Relaxed structures from a DFT study of Pt(CH3)2(CO)2 adsorbed on Si-terminated PtSi(011) (axes b < a < c) precovered with 5.7 Cl per nm²

They can include metastable forms and reference structures, such as a clean host or a free molecule. Learned potentials proposed many of the starting structures, and made any amorphous part.

A slab (C4Cl9H6O2Pt49Si48), relaxed in rev-vdW-DF2 with the first 48 atoms held:
118
Lattice="13.2958 0 0 -5.9615 11.8844 0 0 0 27.5" pbc="T T F"
Si 6.135 1.099 6
Si 12.101 1.52 6
Si 1.321 4.07 6
Si 7.286 4.491 6
Si -3.494 7.041 6
Si 2.472 7.462 6
Si 4.988 10.012 6
Si -2.342 10.433 6
Pt 3.877 0.831 6.859
Pt 8.06 2.352 6.859
Pt -0.938 3.802 6.859
Pt 3.245 5.323 6.859
Pt 7.544 6.773 6.859
Pt -1.569 8.294 6.859
Pt 2.729 9.744 6.859
Pt 6.912 11.265 6.859
Pt 10.164 0.376 7.21
Pt 1.167 1.826 7.21
Pt 5.35 3.347 7.21
Pt 9.648 4.797 7.21
Pt 0.535 6.318 7.21
Pt 4.834 7.768 7.21
Pt -4.279 9.289 7.21
Pt 0.019 10.739 7.21
Si 7.906 0.108 8.069
Si 10.422 2.658 8.069
Si 3.091 3.079 8.069
Si 5.607 5.629 8.069
Si -1.723 6.051 8.069
Si 0.793 8.601 8.069
Si 6.758 9.022 8.069
Si -4.021 11.572 8.069
Si 4.608 0.151 9.099
Si 7.124 2.701 9.099
Si -0.206 3.122 9.099
Si 2.31 5.672 9.099
Si 8.275 6.093 9.099
Si -2.505 8.643 9.099
Si 3.461 9.065 9.099
Si 5.977 11.615 9.099
Pt 0.567 0.984 9.958
Pt 4.866 2.433 9.958
Pt 9.049 3.955 9.958
Pt 0.051 5.405 9.958
Pt 4.234 6.926 9.958
Pt 8.533 8.376 9.958
Pt -0.58 9.897 9.958
Pt 3.719 11.347 9.958
Pt 6.938 0.468 10.264
Pt 11.182 1.976 10.29
Pt 2.126 3.429 10.257
Pt 6.363 4.928 10.276
Pt -2.674 6.412 10.258
Pt 1.543 7.901 10.306
Pt 5.788 9.385 10.262
Pt -3.264 10.867 10.27
Si 2.856 1.29 11.081
Si 8.932 1.65 11.083
Si -1.939 4.274 11.137
Si 4.118 4.618 11.068
Si 6.518 7.244 11.078
Si -0.699 7.577 11.107
Si 1.701 10.215 11.092
Si 7.782 10.565 11.078
Si 0.711 4.59 12.223
Si -0.465 1.23 12.296
Si 5.522 1.621 12.295
Si 7.975 4.162 12.271
Si 3.21 7.159 12.283
Si 9.181 7.571 12.26
Si -1.606 10.138 12.294
Si 4.38 10.557 12.286
Pt 9.944 5.309 12.896
Pt 1.534 2.39 13.039
Pt 10.509 0.987 13.079
Pt 5.665 3.934 13.07
Pt 0.871 6.86 13.131
Pt 5.198 8.345 13.061
Pt -3.958 9.879 13.061
Pt 0.397 11.303 13.056
Pt 3.562 0.421 13.18
Pt 7.826 1.892 13.168
Pt 3.014 4.872 13.151
Pt 7.214 6.369 13.17
Pt -1.785 7.89 13.161
Pt 2.436 9.337 13.176
Pt 6.676 10.817 13.168
Pt -1.201 3.449 13.283
Si 1.287 0.166 14.107
Si 3.784 2.716 14.108
Si 9.804 3.162 14.104
Si 4.952 6.107 14.112
Si 7.456 8.658 14.104
Si 0.176 9.054 14.108
Si 2.657 11.638 14.114
Si -0.482 5.421 14.525
Cl -2.055 6.496 15.549
Cl 0.876 0.369 16.115
Cl 4.07 2.506 16.139
Cl 9.303 3.399 16.094
Cl 4.534 6.307 16.121
Cl 7.815 8.386 16.122
Cl -0.124 9.32 16.137
Cl 3.024 11.382 16.126
Cl 0.618 4.757 16.163
O 6.021 0.358 18.271
O -2.782 8.33 18.41
C -1.003 11.868 18.484
C -2.75 9.466 18.558
H 2.086 1.894 18.659
H 7.972 10.301 18.877
Pt -2.815 11.361 18.904
H 0.581 0.132 19.371
C 2.781 1.482 19.407
H 3.676 2.117 19.438
C -4.82 11.079 19.466
H 2.289 1.515 20.389
H -4.836 10.77 20.524

A slab (C4Cl9H6O2Pt49Si48), relaxed in rev-vdW-DF2 with the first 48 atoms held:
118
Lattice="13.2958 0 0 -5.9615 11.8844 0 0 0 27.5" pbc="T T F"
Si 6.135 1.099 6
Si 12.101 1.52 6
Si 1.321 4.07 6
Si 7.286 4.491 6
Si -3.494 7.041 6
Si 2.472 7.462 6
Si 4.988 10.012 6
Si -2.342 10.433 6
Pt 3.877 0.831 6.859
Pt 8.06 2.352 6.859
Pt -0.938 3.802 6.859
Pt 3.245 5.323 6.859
Pt 7.544 6.773 6.859
Pt -1.569 8.294 6.859
Pt 2.729 9.744 6.859
Pt 6.912 11.265 6.859
Pt 10.164 0.376 7.21
Pt 1.167 1.826 7.21
Pt 5.35 3.347 7.21
Pt 9.648 4.797 7.21
Pt 0.535 6.318 7.21
Pt 4.834 7.768 7.21
Pt -4.279 9.289 7.21
Pt 0.019 10.739 7.21
Si 7.906 0.108 8.069
Si 10.422 2.658 8.069
Si 3.091 3.079 8.069
Si 5.607 5.629 8.069
Si -1.723 6.051 8.069
Si 0.793 8.601 8.069
Si 6.758 9.022 8.069
Si -4.021 11.572 8.069
Si 4.608 0.151 9.099
Si 7.124 2.701 9.099
Si -0.206 3.122 9.099
Si 2.31 5.672 9.099
Si 8.275 6.093 9.099
Si -2.505 8.643 9.099
Si 3.461 9.065 9.099
Si 5.977 11.615 9.099
Pt 0.567 0.984 9.958
Pt 4.866 2.433 9.958
Pt 9.049 3.955 9.958
Pt 0.051 5.405 9.958
Pt 4.234 6.926 9.958
Pt 8.533 8.376 9.958
Pt -0.58 9.897 9.958
Pt 3.719 11.347 9.958
Pt 6.938 0.468 10.262
Pt 11.182 1.976 10.29
Pt 2.126 3.43 10.26
Pt 6.362 4.928 10.277
Pt -2.674 6.411 10.259
Pt 1.544 7.901 10.306
Pt 5.788 9.385 10.262
Pt -3.264 10.867 10.27
Si 2.854 1.291 11.082
Si 8.932 1.649 11.081
Si -1.939 4.274 11.135
Si 4.118 4.617 11.072
Si 6.517 7.244 11.077
Si -0.698 7.577 11.106
Si 1.701 10.215 11.093
Si 7.782 10.566 11.079
Si 0.715 4.59 12.224
Si -0.462 1.23 12.297
Si 5.521 1.621 12.294
Si 7.975 4.162 12.27
Si 3.209 7.157 12.285
Si 9.181 7.57 12.258
Si -1.606 10.136 12.292
Si 4.379 10.555 12.286
Pt 9.944 5.308 12.899
Pt 1.535 2.389 13.048
Pt 10.51 0.985 13.079
Pt 5.666 3.933 13.072
Pt 0.871 6.864 13.132
Pt 5.197 8.344 13.06
Pt -3.959 9.879 13.058
Pt 0.397 11.303 13.052
Pt 3.561 0.419 13.177
Pt 7.827 1.891 13.166
Pt 3.016 4.871 13.157
Pt 7.214 6.368 13.17
Pt -1.785 7.887 13.159
Pt 2.434 9.337 13.179
Pt 6.676 10.819 13.169
Pt -1.201 3.448 13.28
Si 1.29 0.163 14.115
Si 3.788 2.713 14.116
Si 9.804 3.159 14.1
Si 4.954 6.106 14.115
Si 7.454 8.659 14.095
Si 0.171 9.058 14.114
Si 2.656 11.637 14.112
Si -0.492 5.428 14.513
Cl -2.072 6.509 15.535
Cl 0.897 0.361 16.131
Cl 4.102 2.476 16.14
Cl 9.312 3.395 16.095
Cl 4.547 6.306 16.127
Cl 7.801 8.403 16.12
Cl -0.165 9.346 16.133
Cl 3.021 11.383 16.127
Cl 0.598 4.764 16.158
H -1.717 4.312 18.319
O 7.631 5.615 18.458
O -3.051 9.702 18.526
C 8.68 6.052 18.606
C -3.013 8.563 18.65
H -0.17 6.232 18.811
Pt -2.808 6.66 18.89
H -0.414 7.996 18.927
C -2.267 4.654 19.208
C -0.774 7.02 19.278
H 10.181 3.977 19.373
H -1.593 4.598 20.073
H -0.633 6.97 20.369

A slab (C4Cl9H6O2Pt49Si48), relaxed in rev-vdW-DF2 with the first 48 atoms held:
118
Lattice="13.2958 0 0 -5.9615 11.8844 0 0 0 27.5" pbc="T T F"
Si 6.135 1.099 6
Si 12.101 1.52 6
Si 1.321 4.07 6
Si 7.286 4.491 6
Si -3.494 7.041 6
Si 2.472 7.462 6
Si 4.988 10.012 6
Si -2.342 10.433 6
Pt 3.877 0.831 6.859
Pt 8.06 2.352 6.859
Pt -0.938 3.802 6.859
Pt 3.245 5.323 6.859
Pt 7.544 6.773 6.859
Pt -1.569 8.294 6.859
Pt 2.729 9.744 6.859
Pt 6.912 11.265 6.859
Pt 10.164 0.376 7.21
Pt 1.167 1.826 7.21
Pt 5.35 3.347 7.21
Pt 9.648 4.797 7.21
Pt 0.535 6.318 7.21
Pt 4.834 7.768 7.21
Pt -4.279 9.289 7.21
Pt 0.019 10.739 7.21
Si 7.906 0.108 8.069
Si 10.422 2.658 8.069
Si 3.091 3.079 8.069
Si 5.607 5.629 8.069
Si -1.723 6.051 8.069
Si 0.793 8.601 8.069
Si 6.758 9.022 8.069
Si -4.021 11.572 8.069
Si 4.608 0.151 9.099
Si 7.124 2.701 9.099
Si -0.206 3.122 9.099
Si 2.31 5.672 9.099
Si 8.275 6.093 9.099
Si -2.505 8.643 9.099
Si 3.461 9.065 9.099
Si 5.977 11.615 9.099
Pt 0.567 0.984 9.958
Pt 4.866 2.433 9.958
Pt 9.049 3.955 9.958
Pt 0.051 5.405 9.958
Pt 4.234 6.926 9.958
Pt 8.533 8.376 9.958
Pt -0.58 9.897 9.958
Pt 3.719 11.347 9.958
Pt 6.935 0.47 10.246
Pt 11.187 1.977 10.3
Pt 2.141 3.41 10.296
Pt 6.361 4.925 10.251
Pt -2.668 6.41 10.255
Pt 1.541 7.907 10.286
Pt 5.784 9.394 10.26
Pt -3.279 10.87 10.257
Si 6.519 7.246 11.042
Si 8.932 1.652 11.067
Si -1.929 4.273 11.131
Si 4.116 4.618 11.067
Si -0.708 7.594 11.116
Si 1.702 10.217 11.091
Si 7.764 10.587 11.12
Si 2.855 1.267 11.167
Si 7.984 4.164 12.25
Si 0.718 4.584 12.22
Si 9.203 7.572 12.235
Si -0.458 1.253 12.304
Si 5.497 1.621 12.309
Si 3.223 7.168 12.264
Si -1.623 10.168 12.291
Si 4.406 10.575 12.297
Pt 9.951 5.321 12.879
Pt 5.664 3.956 13.01
Pt 5.213 8.358 13.05
Pt -3.981 9.893 12.997
Pt 0.417 11.3 13.004
Pt 10.509 1.002 13.082
Pt 7.816 1.9 13.141
Pt 7.213 6.36 13.115
Pt 0.882 6.881 13.061
Pt 1.484 2.433 13.165
Pt 3.009 4.895 13.155
Pt -1.774 7.916 13.191
Pt 2.472 9.341 13.168
Pt 3.514 0.478 13.329
Pt -1.21 3.487 13.306
Pt 6.672 10.848 13.261
Si 7.48 8.633 14.034
Si 9.778 3.185 14.088
Si 4.954 6.124 14.085
Si 0.217 9.047 14.12
Si 2.639 11.658 14.092
Si 3.803 2.794 14.154
Si 1.161 0.241 14.28
Si -0.516 5.507 14.485
Cl -2.114 6.579 15.517
Cl -1.931 11.422 15.548
H 11.291 1.147 15.969
H -0.727 2.398 16.013
Cl 7.99 8.044 15.976
Cl 4.439 2.855 16.118
Cl 9.213 3.479 16.061
Cl 4.58 6.4 16.098
Cl 2.806 11.537 16.146
Cl 0.625 5.022 16.166
Cl 0.26 9.005 16.183
C 12.176 1.502 16.509
H 1.535 2.44 16.53
Pt 0.356 0.022 16.66
C 6.226 10.554 16.658
O 5.352 9.879 16.952
C 1.553 1.631 17.267
C -4.198 10.688 17.345
H 2.586 1.32 17.446
H 11.89 1.763 17.541
O -3.513 10.074 18.021
H 1.092 1.99 18.2

A slab (C4Cl9H6O2Pt49Si48), relaxed in rev-vdW-DF2 with the first 48 atoms held:
118
Lattice="13.2958 0 0 -5.9615 11.8844 0 0 0 27.5" pbc="T T F"
Si 6.135 1.099 6
Si 12.101 1.52 6
Si 1.321 4.07 6
Si 7.286 4.491 6
Si -3.494 7.041 6
Si 2.472 7.462 6
Si 4.988 10.012 6
Si -2.342 10.433 6
Pt 3.877 0.831 6.859
Pt 8.06 2.352 6.859
Pt -0.938 3.802 6.859
Pt 3.245 5.323 6.859
Pt 7.544 6.773 6.859
Pt -1.569 8.294 6.859
Pt 2.729 9.744 6.859
Pt 6.912 11.265 6.859
Pt 10.164 0.376 7.21
Pt 1.167 1.826 7.21
Pt 5.35 3.347 7.21
Pt 9.648 4.797 7.21
Pt 0.535 6.318 7.21
Pt 4.834 7.768 7.21
Pt -4.279 9.289 7.21
Pt 0.019 10.739 7.21
Si 7.906 0.108 8.069
Si 10.422 2.658 8.069
Si 3.091 3.079 8.069
Si 5.607 5.629 8.069
Si -1.723 6.051 8.069
Si 0.793 8.601 8.069
Si 6.758 9.022 8.069
Si -4.021 11.572 8.069
Si 4.608 0.151 9.099
Si 7.124 2.701 9.099
Si -0.206 3.122 9.099
Si 2.31 5.672 9.099
Si 8.275 6.093 9.099
Si -2.505 8.643 9.099
Si 3.461 9.065 9.099
Si 5.977 11.615 9.099
Pt 0.567 0.984 9.958
Pt 4.866 2.433 9.958
Pt 9.049 3.955 9.958
Pt 0.051 5.405 9.958
Pt 4.234 6.926 9.958
Pt 8.533 8.376 9.958
Pt -0.58 9.897 9.958
Pt 3.719 11.347 9.958
Pt 6.938 0.468 10.264
Pt 11.182 1.976 10.29
Pt 2.126 3.429 10.257
Pt 6.363 4.928 10.276
Pt -2.674 6.412 10.258
Pt 1.543 7.901 10.306
Pt 5.788 9.385 10.263
Pt -3.264 10.867 10.27
Si 2.856 1.29 11.081
Si 8.932 1.65 11.083
Si -1.939 4.274 11.137
Si 4.118 4.618 11.068
Si 6.518 7.244 11.078
Si -0.699 7.577 11.107
Si 1.702 10.215 11.092
Si 7.782 10.565 11.079
Si 0.711 4.59 12.223
Si -0.465 1.23 12.296
Si 5.522 1.621 12.294
Si 7.976 4.163 12.271
Si 3.21 7.16 12.284
Si 9.181 7.572 12.26
Si -1.606 10.138 12.294
Si 4.381 10.557 12.286
Pt 9.944 5.309 12.897
Pt 1.535 2.39 13.04
Pt 10.51 0.987 13.079
Pt 5.666 3.935 13.068
Pt 0.871 6.861 13.131
Pt 5.198 8.345 13.062
Pt -3.957 9.879 13.061
Pt 0.397 11.304 13.056
Pt 3.562 0.421 13.179
Pt 7.827 1.892 13.168
Pt 3.014 4.873 13.151
Pt 7.215 6.37 13.171
Pt -1.785 7.89 13.161
Pt 2.436 9.338 13.176
Pt 6.677 10.817 13.168
Pt -1.201 3.449 13.284
Si 1.288 0.166 14.109
Si 3.785 2.716 14.107
Si 9.804 3.162 14.104
Si 4.953 6.107 14.112
Si 7.457 8.659 14.105
Si 0.176 9.054 14.109
Si 2.657 11.638 14.114
Si -0.483 5.423 14.525
Cl -2.056 6.498 15.55
Cl 0.883 0.369 16.118
Cl 4.077 2.506 16.136
Cl 9.303 3.399 16.095
Cl 4.534 6.308 16.121
Cl 7.817 8.389 16.123
Cl -0.127 9.323 16.137
Cl 3.026 11.38 16.126
Cl 0.617 4.758 16.162
O 6.074 0.373 18.26
O -2.809 8.406 18.409
C 5.005 0.022 18.477
C -2.751 9.54 18.56
H 2.165 1.986 18.672
H 7.996 10.406 18.929
Pt -2.775 11.435 18.909
H 0.634 0.252 19.376
C 2.861 1.563 19.413
H 3.766 2.183 19.434
C -4.78 11.193 19.492
H 2.38 1.605 20.4
H -4.789 10.914 20.558

A slab (C4Cl9H6O2Pt49Si48), relaxed in rev-vdW-DF2 with the first 48 atoms held:
118
Lattice="13.2958 0 0 -5.9615 11.8844 0 0 0 27.5" pbc="T T F"
Si 6.135 1.099 6
Si 12.101 1.52 6
Si 1.321 4.07 6
Si 7.286 4.491 6
Si -3.494 7.041 6
Si 2.472 7.462 6
Si 4.988 10.012 6
Si -2.342 10.433 6
Pt 3.877 0.831 6.859
Pt 8.06 2.352 6.859
Pt -0.938 3.802 6.859
Pt 3.245 5.323 6.859
Pt 7.544 6.773 6.859
Pt -1.569 8.294 6.859
Pt 2.729 9.744 6.859
Pt 6.912 11.265 6.859
Pt 10.164 0.376 7.21
Pt 1.167 1.826 7.21
Pt 5.35 3.347 7.21
Pt 9.648 4.797 7.21
Pt 0.535 6.318 7.21
Pt 4.834 7.768 7.21
Pt -4.279 9.289 7.21
Pt 0.019 10.739 7.21
Si 7.906 0.108 8.069
Si 10.422 2.658 8.069
Si 3.091 3.079 8.069
Si 5.607 5.629 8.069
Si -1.723 6.051 8.069
Si 0.793 8.601 8.069
Si 6.758 9.022 8.069
Si -4.021 11.572 8.069
Si 4.608 0.151 9.099
Si 7.124 2.701 9.099
Si -0.206 3.122 9.099
Si 2.31 5.672 9.099
Si 8.275 6.093 9.099
Si -2.505 8.643 9.099
Si 3.461 9.065 9.099
Si 5.977 11.615 9.099
Pt 0.567 0.984 9.958
Pt 4.866 2.433 9.958
Pt 9.049 3.955 9.958
Pt 0.051 5.405 9.958
Pt 4.234 6.926 9.958
Pt 8.533 8.376 9.958
Pt -0.58 9.897 9.958
Pt 3.719 11.347 9.958
Pt -3.269 10.882 10.241
Pt 6.938 0.469 10.251
Pt 11.175 1.958 10.265
Pt 2.133 3.441 10.322
Pt 6.353 4.931 10.266
Pt -2.675 6.404 10.254
Pt 1.552 7.901 10.303
Pt 5.809 9.395 10.296
Si 2.849 1.289 11.079
Si 8.929 1.649 11.068
Si -1.929 4.259 11.091
Si 4.125 4.626 11.14
Si 6.503 7.237 11.103
Si -0.692 7.583 11.092
Si 1.723 10.214 11.081
Si 7.775 10.597 11.126
Si -0.453 1.223 12.243
Si 9.188 7.494 12.236
Si 5.53 1.637 12.285
Si 7.984 4.18 12.281
Si 0.765 4.59 12.255
Si 3.25 7.162 12.305
Si -1.578 10.122 12.256
Si 4.416 10.544 12.299
Pt -3.943 9.782 12.836
Pt 9.998 5.294 12.905
Pt 10.514 0.968 13.046
Pt 0.419 11.311 13.01
Pt 3.585 0.438 13.115
Pt 5.675 3.951 13.065
Pt 0.9 6.87 13.13
Pt 5.214 8.374 13.137
Pt 7.828 1.892 13.15
Pt 1.504 2.367 13.155
Pt -1.201 3.441 13.217
Pt 7.194 6.358 13.194
Pt -1.754 7.84 13.164
Pt 2.454 9.344 13.178
Pt 3.036 4.905 13.261
Pt 6.726 10.872 13.286
Si 3.793 2.705 14.093
Si 9.799 3.13 14.068
Si 7.536 8.687 14.053
Si 0.172 9.085 14.081
Si 2.652 11.648 14.098
Si 4.942 6.156 14.264
Si -0.7 5.544 14.395
Si 0.854 0.487 14.529
Cl -3.441 11.451 15.55
Cl -2.173 6.657 15.575
H 2.729 8.477 15.846
Cl 4.435 2.314 16.029
Cl 8.214 8.353 16.007
Cl 9.427 3.366 16.088
Cl 0.258 4.7 16.067
Cl -0.243 9.456 16.08
Cl 2.894 11.521 16.147
Cl -0.261 1.087 16.184
H 1.99 6.895 16.24
C 2.727 7.641 16.559
H 2.899 4.706 16.681
Pt 4.626 6.775 16.737
C 5.261 8.65 16.682
O 5.414 9.748 16.958
C 6.275 5.816 17.21
C 3.529 5.136 17.465
O 7.16 5.205 17.593
H 2.444 8.029 17.552
H 4.169 4.358 17.891
H 2.885 5.555 18.251
